Simulation summary

Formula  Case  Functional  Remark  Result
OH-covered amorphous SiO2 (4.1 nm⁻²)  etch step (*O)3SiF + HCl(g) → (*O)2SiClF + *OH (HCl breaking the Si-O back bond), reactant-state bonds at one Si centre: r(Si–F) = 1.58 Å, r(Si–O) = 1.60/1.61/1.63 Å, cell area = 1.45 nm²  ωB97M-V//r2SCAN+rVV10  r2SCAN+rVV10 missed its lab check on barriers; one patch of a glass that a learned potential made; one site of one small amorphous model; the reference surface relaxed to a lower form; the surface is metastable, as it has a lower form  activation barrier (from the adsorbed state) 1.34 eV; transition-state energy (relative to the separated reactants) 1.08 eV; reverse barrier 1.75 eV
Si(100)-(2×1):H, one H per surface dimer atom  reaction Si-H* + GaMe3 → Si-GaMe2* + CH4 (ligand exchange on a hydrogen-ended surface), slab model with a 1.18 nm² lateral cell  ωB97M-V//r2SCAN+rVV10 with a CCSD(T) cluster correction  not checked against measurements  activation barrier (from the adsorbed state) 1.31 eV; transition-state energy (relative to the separated reactants) 0.82 eV; reverse barrier (from the adsorbed products) 1.93 eV; overall barrier (largest rise from any state to a later one, desorption included) 1.31 eV